How well do first-principles methods describe Os2Si3 (Pbcn)?

Formation energy: calculated: LAK -0.376 eV/atom; PET-OMATPES (a learned potential that was trained on r2SCAN), at its own relaxed structure and not DFT's -0.448 eV/atom; optB88-vdW -0.343 eV/atom; r2SCANh -0.523 eV/atom; GGA-PBEsol -0.502 eV/atom; r2SCAN0 -0.637 eV/atom; GGA-PBE -0.437 eV/atom; BEEF-vdW -0.406 eV/atom; LDA -0.498 eV/atom; MS2 -0.284 eV/atom; BEEF-vdW, with its ensemble's spread -0.406 eV/atom; PBE0 -0.596 eV/atom; B3LYP -0.392 eV/atom; vdW-DF-cx -0.449 eV/atom | expt.: -49.5 kcal/mol, or -0.429 eV/atom (formation enthalpy, 298 K)